compound	space group	case	theory	remark	result
gaseous GaMe2(iPr)	-	name: isopropyldimethylgallium	r2SCAN-D4//ωB97X-D3(BJ)	not checked against measurements; the ion is at best metastable	adiabatic EA 0.10 eV; VDE (anion) 0.82 eV
hydroxylated m-ZrO2(-111) with 4.5 × 10¹⁴ bridging OH/cm²	-	reaction O-H* + HfCp(NMe2)3 → O-Hf(C5H5)(NMe2)2* + HNMe2 (HfCp(NMe2)3 = (cyclopentadienyl)tris(dimethylamido)hafnium), 1.33 nm² surface unit cell, gas-phase pressure of 10 Pa	transition-state theory on rev-vdW-DF2//r2SCAN+rVV10	not checked against measurements; a lower, reacted state exists	E_A (Arrhenius) for volatile product desorption at 250 °C 1.10 eV; lg(k_des/s⁻¹) for gaseous product desorption, T = 250 °C 7.2
gas-phase dissociation Rh(acac)(C4H6) → Rh(acac) + 1,3-C4H6	-	acac: acetylacetonato, ligand: butadiene	B2GP-PLYP-D3(BJ)//ωB97X-D3(BJ)	not checked against measurements; a ground state's spin is unsure	ΔE_diss(0 K) 3.54 eV
gaseous SeO2Br⁺	-	singlet, rearranged, cation of: bromodioxoselenium	ωB97X-D3(BJ)	-	Hirshfeld atomic charge of Se 0.91 e; minimum Hirshfeld charge on a single O atom -0.13 e; most positive O net atomic charge by Hirshfeld partitioning -0.11 e; Hirshfeld atomic charge of Br 0.33 e
beta-Si3N4	-	C_{N}–P_{Si} center, ground-state configuration in each charge state	DFT-r2SCAN	the supercell may bias an open shell's anisotropy; not checked against measurements	strain derivative of the defect formation energy, dE_f/dε, for biaxial tension in the (001) plane, q = +1, E_F at the VBM -119 meV/%; dE_f/dε for uniaxial stress ∥ [100] (ε > 0 in tension, q = +1, E_F = E_VBM, min. over orientations) -49 meV/%; strain coefficient of the formation energy (tension positive) for uniaxial loading along [100] with free lateral relaxation, most positive over orientations, charge +1, Fermi level at E_V -27 meV/%
Ru(chd)(CO)3 adsorbed on Al-terminated RuAl(100) precovered with 4.3 C2H5 per nm²	-	1.61 nm² cell, chd: 1,3-cyclohexadiene	rev-vdW-DF2	-	Bader net charge Q_ads -0.11 e; work function change upon adsorption, ΔΦ -0.63 eV; ω_max of the adsorbate (harmonic) 3094 1/cm
Si	-	Mn_{Si}, charge -2, spin 5/2, about Td symmetry, nucleus: Si with 4 Si at 2.34 to 2.36 Å, 5.96 Å from the atom with the most spin, mean of 12 alike	r2SCAN on HSE06 geometries	the isotropic part lacks core polarization	A_iso(²⁹Si) -3.83 MHz; b(²⁹Si) (A∥ = a + 2b) -0.34 MHz
gaseous RhBr(CO)	-	name: bromo(carbonyl)rhodium	binary-encounter-Bethe (BEB) theory on Hartree-Fock orbitals with an ωB97M-V threshold	not checked against measurements; Hartree-Fock's electronic state may differ from DFT's	rate coefficient for ionization by electron impact (Maxwell–Boltzmann distribution, k_BT_e = 2 eV) 5.9e-16 m³/s; rate coefficient for ionization by electron impact (Maxwell–Boltzmann distribution, k_BT_e = 3 eV) 3.9e-15 m³/s; rate coefficient for ionization by electron impact (Maxwell–Boltzmann distribution, k_BT_e = 5 eV) 2.1e-14 m³/s; rate coefficient for ionization by electron impact (Maxwell–Boltzmann distribution, k_BT_e = 10 eV) 9.5e-14 m³/s
Mo3Al8	#12	O_{i}, beta = 101°	PBEsol + defect scattering theory	not checked against measurements; only the initial slope, as a whole at.% may add far less; may not be converged with the cell's size	Δρ_0,avg/c in the dilute limit 12300 μΩ cm per at.%
clean AlN(10-10) slab	-	F atom (in F4W; bonded to W; F-W 1.87 Å) of reacted WF6 (split into F4W (on Al and N) and 2 × F (on Al)), coverage = 1.08/nm2	r2SCAN ΔSCF on r2SCAN+rVV10 geometries	its lab check passed, but had no case like this; other products may be lower	F 1s core ionization energy (relative to the vacuum level of the surface with no adsorbate, calibrated using one experimental peak) 688.98 eV
Al_Zn-H complex near the a-Al2O3/a-InGaZn4O7 interface	-	depth in a-InGaZn4O7 = 0.1 Å, relative to interface 1	DFT-HSE06	one site in one model; the passivant doesn't stay bonded at the defect; its depth differs with its charge; not checked against measurements	H binding energy with E_F at the valence band edge of a-InGaZn4O7 (free-atom reference, positive = bound) 5.05 eV; E_bind of H (isolated-atom reference, positive = stable against loss of the atom), E_F at mid-gap of amorphous InGaZn4O7 3.81 eV; binding energy with respect to atomic H (positive = exothermic binding) at E_F = E_C of amorphous InGaZn4O7 2.57 eV
perovskite SrTiO3 with 1 Ba for Sr in 4 formula units	-	(111) film at +2% biaxial strain, space group Pm, pseudocubic axes a ≤ b ≤ c	DFT (LDA)	not checked against measurements; for one orientation of the dopants; its symmetry isn't settled; omits the quantum motion that keeps real SrTiO3 non-polar; includes local shifts around the defects	polar displacement parallel to a averaged over titanium sites 0.089 Å; mean Ti polar displacement along the b axis 0.072 Å; mean polar displacement Δ_Ti along c 0.072 Å
BeO	P63mc	slip by 1/3[2-1-10] on (0001), in the shuffle set	DFT-r2SCAN	not checked against measurements	unstable stacking energy, atoms relaxed only perpendicular to the fault plane 2924 mJ/m²; fractional slip displacement at the energy maximum, relaxed only along the plane normal 0.5; maximum restoring stress, relaxation along the plane normal only 35.42 GPa
the gas-phase dissociation BMe2(SiCl3) → BMe2 + SiCl3	-	-	r2SCAN-D4//ωB97X-D3(BJ)	not checked against measurements	ΔE_diss(0 K) 3.51 eV
4H-SiC	#186	Os_{Si}, ground-state configuration in each charge state	DFT-HSE06	not checked against measurements	P_min (q = 0), lowest principal value of the elastic dipole tensor P_ij (P > 0 for expansion) 8.6 eV; P_2 (q = 0), elastic dipole tensor eigenvalue with P_1 ≤ P_2 ≤ P_3 (positive for expansion) 8.6 eV; largest principal value of the elastic dipole tensor in charge state 0 (positive for lattice expansion) 9.1 eV
a-In–Ga–Zn–O with cation ratio In:Ga:Zn = 2:1:1	-	In atom (neighbours O at 2.05, 2.07, 2.19, 2.19 and 2.35 Å; nearest metal In at 3.21 Å; 2.08 Å from the defect) at an O vacancy (charge +2; the missing O was bonded to 1 In and 2 Ga; nearest metals In at 2.1 Å, Ga at 2.6 Å, Ga at 2.7 Å, Zn at 3.2 Å and In at 3.3 Å)	DFT-r2SCAN	such values missed their lab check, which had only other elements; a learned potential made the glass	¹¹⁵In quadrupolar coupling constant C_Q -358 MHz; EFG asymmetry parameter η 0.87
monoclinic HfO2	#14	C_{O}–F_{i} center, charge 0, spin 1/2, on the O site with 3 Hf at a mean 2.08 Å, about C1 symmetry, nucleus: O with 1 C at 1.44 Å and 3 Hf at 2.11 to 2.21 Å, 1.44 Å from the atom with the most spin	DFT-HSE06	a lower, rearranged state exists	a_iso(¹⁷O) -15.4 MHz; uniaxial hyperfine constant b of the oxygen-17 nucleus (A∥ = a + 2b) -18.0 MHz; C_Q(¹⁷O) -6.43 MHz; EFG asymmetry parameter η 0.21; N↑ − N↓ in the atom's Voronoi cell 0.105 electrons; site-projected net spin of s character (PAW sphere) 0.002 electrons
polar orthorhombic (Pca21) HfO2 with Si on 6.25% of the cation sites, with the dopants filling adjacent cation planes in turn, normal to the polar phase's c axis	-	stress-free, Hf30Si2O64 cell, lowest unconstrained path found for polarization reversal in 32 formula units	r2SCAN+rVV10	-	transition-state cell volume normalized per cation site 32.98 Å3; calculated bandgap energy (at the transition state) 4.85 eV
rhombohedral TiBaO3	#160	B_{O}	DFT-r2SCAN	-	shortest B–O bond length, q = +5 1.38 Å; magnitude of the B displacement from its lattice site for defect charge +5 2.50 Å; shortest B–Ti bond length, q = -2 2.06 Å; magnitude of the B displacement from its lattice site for defect charge -2 0.05 Å; shortest B–Ti bond length, q = -3 2.02 Å; magnitude of the B displacement from its lattice site for defect charge -3 0.03 Å
MoO(NH3)(ad) → Mo(NH2)(OH)(ad) step on the Mo/N termination of β-Mo2N(001)	-	-	rev-vdW-DF2	this method puts whole depositions too far uphill; the program warned about an electronic state	reaction energy with each species adsorbed separately -0.47 eV
conversion of [Hf(OH)2(H2O)6]²⁺ to [HfF(OH)(H2O)5]²⁺ in water with uptake of one HF and loss of 2 H2O	-	-	DLPNO-CCSD(T)/CBS//B3LYP-D4 plus ωB97M-V/SMD solvation with no outer waters	not checked against measurements, and ωB97M-V/SMD's mean absolute error on binding constants is 8.1 log units	common logarithm of the reaction equilibrium constant at 25 °C 13.0
a-In–Ga–Zn–O with cation ratio In:Ga:Zn = 1:4:1	-	O atom (neighbours Ga at 1.82 Å (which has 4 O), Ga at 1.89 Å (4 O), Zn at 2.01 Å (5 O); 3.13 Å from the defect) at an O vacancy holding one H (charge +1; as H on metal; the missing O was bonded to 3 Ga; nearest metals Ga at 1.8 Å, Ga at 2.3 Å, Ga at 2.8 Å, Ga at 3.0 Å and Ga at 3.1 Å)	LAK ΔSCF on r2SCAN geometries	not checked against measurements; a learned potential made the glass; without the cell's charged background, about 0.2 eV higher per unit of positive charge	O 1s core-level binding energy shift relative to the O average in the defect-free film -0.28 eV
polar orthorhombic (Pca21) HfO2 with Al on 6.25% of the cation sites and compensating vacancies on 1.56% of the O sites	-	(001) growth plane, -1% biaxial strain, disorder represented by a single quasi-random Hf30Al2O63 supercell	r2SCAN+rVV10	-	density 10.284 g/cc; effective polar phonon frequency 298 1/cm
wurtzite Al0.75Sc0.25N containing 8.33 at.% gadolinium relative to total cations	-	unstressed single-domain crystal, disorder represented by a single Al32Sc12Gd4N48 quasirandom cell	DFT-HSE06	not checked against measurements	e33 2.32 C/m2; e31 -0.70 C/m2; e15 -0.31 C/m2; effective piezoelectric stress coefficient e31,f of a clamped film -2.01 C/m2
gaseous Ru(CO)4(NCMe)	-	name: (acetonitrile)tetracarbonylruthenium	B2GP-PLYP-D3(BJ)//ωB97X-D3(BJ)	not checked against measurements	VIE 7.84 eV; adiabatic ionization energy 6.88 eV; EA (adiabatic, anion made up of loosely associated fragments) 1.50 eV; VDE (fragmented anion, loosely held together) 3.46 eV
wurtzite GaN with 8.33% Ca and 4.17% Ta on the cation sublattice	-	fully relaxed, single Ga42Ca4Ta2N48 SQS	DFT-PBEsol	not checked against measurements	static dielectric constant in the c-plane, strain-clamped 10.84; ε_33^S (static) 12.08
a free-standing (101) film of 4 cation layers cut from polar orthorhombic (Pca21) Hf0.5Zr0.5O2	-	polar axis c, Hf and Zr in alternate planes, with 1 × (OH⁻ added on the positive face and H⁺ added on the negative face) per 37 Å² cell	r2SCAN+rVV10	not checked against measurements	mean d(M–O_2c) at the P⁺ surface 2.02 Å; average net atomic charge (Bader) of oxygen with 2 cation neighbors at the polarization's positive face -1.28 e; mean d(M–O_3c) at the P⁺ surface 2.14 Å; average net atomic charge (Bader) of oxygen with 3 cation neighbors at the polarization's positive face -1.32 e; mean metal–OH distance for OH bonded to 1 metal atom at the positive polar face 1.95 Å; mean net charge from Bader analysis of OH with 1 cation neighbour on the polarisation's positive face -0.68 e
the Σ9 (221)[1-10] symmetric tilt grain boundary in rock-salt MgO	-	-	DFT-r2SCAN	-	d_min(Mg-Mg) 2.77 Å; minimum Mg–O interatomic distance 1.93 Å; d_min(O-O) 2.79 Å
Ge	#227	ordered alloy formed by replacing 1 out of every 2 Ge atoms with Sn, electrically neutral F-43m cell of GeSn, tensile test along [111], fully relaxed apart from the imposed strain	DFT-r2SCAN	-	lateral strain ε_lat parallel to [1-10] at 15% axial extension -1.7 %; lateral strain ε_lat parallel to [1-10] at 17.5% axial extension -2.0 %; lateral strain ε_lat parallel to [1-10] at 20% axial extension -2.3 %; lateral strain ε_lat parallel to [1-10] at 22.5% axial extension -2.5 %
CH2CHCCH(a) → CHCHCCH(a) + H(a) on the Cu(111) facet	-	-	rev-vdW-DF2	not checked against measurements	reaction energy with each species adsorbed separately 0.57 eV
low-density a-InGaZnO4 model with ρ = 5.24 g·cm⁻³	-	O atom (bonded to 2 In and 1 Zn at 1.94 to 2.19 Å), defect-free, melt-quenched sample 8	HSE06 on r2SCAN geometries	such values missed their lab check; a learned potential made the glass	¹⁷O quadrupole coupling constant (C_Q) 5.56 MHz
Cl substituting for Al at the coincidence interface of IrAl(110) with Ta-terminated WC-type TaN(0001)	-	one solute atom per 1.14 nm², matched at 9:16 surface cells, rotated by 5.9°, TaN strained by -0.4% and -4.2%	DFT-r2SCAN	this method missed its lab check; an idealized interface, with no sites tried inside the TaN; the host has moments that may be an artifact; the conductor would break within itself first	Rice-Wang change in work of separation per solute atom, solute on the TaN fracture surface (negative if embrittling) -3.43 eV; W_sep(segregated) − W_sep(clean) per unit area, solute on the TaN fracture surface -0.48 J/m²